At the RPBE on rescaled r²SCAN geometries level, one H atom captured by the Si monovacancy in niobium disilicide (P6222, hexagonal) (remark: not checked against measurements) shows a log10 of the vacancies per host atom needed to trap half of the H (100 °C) of -11.9, a log10 of the vacancies per host atom needed to trap half of the H (400 °C) of -6.8 and a log10 of the vacancies per host atom needed to trap half of the H (800 °C) of -4.5.
At the HSE06 level, Fe on Li's site in ferroelectric LiTaO3 (R3c) shows a distance from the Fe atom to its nearest neighbour, O (charge +4) of 1.82 Å, a displacement of the Fe atom from the lattice site (charge +4) of 0.31 Å, a distance from the Fe atom to its nearest neighbour, O (charge +2) of 1.96 Å, a displacement of the Fe atom from the lattice site (charge +2) of 0.11 Å, a distance from the Fe atom to its nearest neighbour, O (charge +1) of 2.06 Å and a displacement of the Fe atom from the lattice site (charge +1) of 0.12 Å.
At the PBEsol on r²SCAN geometries level, the recoil ejection of SiF2 from the surface of initially bare β-Si3N4(10-10), then modified (added HF: 6.8 per nm²) (kick along the outward normal to the group SiF2 as a whole, which has 2 Si-N bonds to the surface and whose Si lies 2.26 Å below the highest atom, 1.32 nm² cell at 0 K) (remark: not checked against measurements) shows a frozen-atom removal energy (to take neutral SiF2 far away with every atom frozen) of 8.22 eV.
According to LAK on r²SCAN geometries, an O atom (bonded to 1 In and 3 Zn; 3.41 Å from the defect) at an O vacancy holding one H (charge +1; as H on metal; the missing O was bonded to 2 In and 2 Zn; nearest metals Zn at 2.0 Å, In at 2.1 Å, In at 2.4 Å, Zn at 2.5 Å and Zn at 3.5 Å) in amorphous In-Ga-Zn oxide (In:Ga:Zn = 2:1:3) (remark: such values missed their lab check; a learned potential made the glass) has a quadrupole coupling C_Q of ¹⁷O of 1.56 MHz.
According to optB88-vdW//rev-vdW-DF2, the reaction cyclo[C(CHCO)CHCHCHCH]* → cyclo[C(CH)CHCHCHCH]* + CO* on Rh(100) (remark: not checked against measurements) has a reaction energy (each species adsorbed separately) of -0.51 eV.
According to HSE06 on r²SCAN geometries, an O atom (bonded to 2 Ga and 1 Zn; 3.35 Å from the defect) at an O vacancy holding one H (charge -1; as H on metal; the missing O was bonded to 3 Ga; nearest metals Ga at 1.6 Å, Ga at 1.7 Å, Ga at 2.2 Å, Zn at 3.3 Å and Ga at 3.5 Å) in a-Ga-Zn-O (cation ratio Ga:Zn = 2:1) (remark: such values missed their lab check; a learned potential made the glass; metals trap two of the electrons) has a quadrupole coupling C_Q of ¹⁷O of 5.61 MHz.
At the r²SCAN+rVV10 level, the etch step (*Ge)2GeF2 + HF(g) + HF(g) → (*Ge)GeF3 + *GeH + HF(g) (HF breaking the Ge-Ge back bond, with a second HF as the proton's relay; once the site has reacted with 1 HF) on Ge(100)-2×1 with the dangling bond of every dimer atom saturated by one H (1.28 nm² cell) shows a zero-point correction to the activation barrier (from the adsorbed state) of -0.16 eV, a zero-point correction to the transition-state energy (relative to the separated reactants) of 0.00 eV, a zero-point correction to the co-adsorption energy of both molecules before reaction of 0.16 eV and a zero-point correction to the reaction energy (from the separated reactants to the separated products) of 0.00 eV.
According to PBEsol ΔSCF on r²SCAN+rVV10 geometries, a C atom (in a molecule with no bond to the surface; bonded to 2 H and 2 C; one of 2 alike) of intact adsorbed Ru(EtCp)2 on hydroxylated monoclinic HfO2(-111), with 2.3 terminal OH and 2.3 bridging OH per nm² (coverage 0.76 per nm²) (remark: its lab check passed, but had no case like this) has a core-level C 1s binding energy (from the vacuum level of the adsorbate-free surface, calibrated to one measured line) of 290.17 eV.
At the harmonic transition-state theory on optB88-vdW//rev-vdW-DF2 level, the surface reaction NH3_ads + Br_ads → NH2_ads + HBr_ads on Si-terminated Mo5Si3(110) (remark: the same calculation in rev-vdW-DF2 missed its lab check on barriers) shows a log10 of the forward rate constant in s⁻¹ (200 °C, per site at unit coverages) of -3.4, a log10 of the forward rate constant in s⁻¹ (300 °C, per site at unit coverages) of -0.6, a log10 of the forward rate constant in s⁻¹ (400 °C, per site at unit coverages) of 1.3 and a log10 of the backward rate constant in s⁻¹ (300 °C, per site at unit coverages) of 8.0.
At the LAK on r²SCAN geometries level, an In atom (bonded to 6 O; 3.54 Å from the defect) at an O vacancy holding one H (charge +1; as H on metal; the missing O was bonded to 2 In and 2 Ga; nearest metals Ga at 1.8 Å, Ga at 2.1 Å, In at 2.5 Å, In at 2.6 Å and In at 3.6 Å) in amorphous InGaZnO_x (In/Ga/Zn molar ratio 3/2/1) (remark: such values missed their lab check, which had only other elements; a learned potential made the glass) shows a quadrupole coupling C_Q of ¹¹⁵In of 160 MHz.
According to r2SCAN, Ag on Al's site in α-Al2O3 (R-3c) (net spin 1 μB at charge +1 and 2 μB at charge 0) (remark: such energies were too low in their lab check) has a vertical emission energy if radiative (electron capture at charge +1) of 5.23 eV, a vertical photoionization energy (electron release from charge 0) of 7.06 eV, a vertical emission energy if radiative (hole capture at charge 0) of 0.09 eV and a vertical photoionization energy (hole release from charge +1) of 1.92 eV.
At the r2SCAN level, S substituting for Si at the (211) twin boundary in C11b WSi2 (substituting for Si 1.2 Å from the boundary plane, one solute atom per 0.85 nm²) (remark: not checked against measurements) shows a segregation energy from a substitutional site in bulk WSi2 (negative if bound) of -1.31 eV.
At the PBEsol ΔSCF on r²SCAN+rVV10 geometries level, a C atom (in C8H8O2Ru; bonded to H, 2 C and Ru; one of 4 alike) of reacted tricarbonyl(1,3-cyclohexadiene)ruthenium (split into C8H8O2Ru (on Ru) and CO (on Ru)) on adsorbate-free Ru (0001) facet (coverage 0.99 per nm²) (remark: not checked against measurements; other products may be lower; a charge-transfer final state, so the main line may lie higher) shows a core-level C 1s binding-energy shift (relative to C bonded to H, 2 C and Ru in gaseous Ru(chd)(CO)3, a mean over 4 such atoms, after adding the adsorbate-free surface's work function) of -1.35 eV.
According to r²SCAN on HSE06 geometries, a pair made of a Sn dopant on an In site and a C dopant on an O site in cubic indium oxide (charge 0, spin 1/2, on the In site with 6 O at a mean 2.18 Å, about C1 symmetry, nucleus: C with 1 Sn at 2.12 Å and 3 In at 2.15 to 2.40 Å, part of the defect and with the most spin) has a net spin on the atom (in its Voronoi cell) of 0.705 electrons.
At the r2SCAN level, a Ga atom (bonded to 4 O; 3.11 Å from the defect) at interstitial H (charge -1; as a hydroxyl; nearest metals Ga at 2.3 Å, Zn at 2.4 Å, Ga at 2.6 Å, Ga at 3.1 Å and Zn at 3.2 Å) in a-Ga-Zn-O (cation ratio Ga:Zn = 5:1) (remark: such values missed their lab check; a learned potential made the glass; metals trap two of the electrons) shows a quadrupole coupling C_Q of ⁷¹Ga of 12.6 MHz and a field-gradient asymmetry η of 0.38.
According to HSE06, an As dangling bond (backed by two Ga and one Al) with added NH2 near the interface of Al2O3 on As-terminated GaAs(001) (1.0 Å into the GaAs from interface 2, the lower As-terminated (001) face of GaAs against Al2O3) (remark: one site in one model; the site was built around H, so may be tight; a lower structure may be missing; the passivant also bonds to other atoms; includes a wider rearrangement of the stack; not checked against measurements) has a binding energy (positive if bound) relative to a free NH2 radical (charge +1 before and after) of 0.14 eV.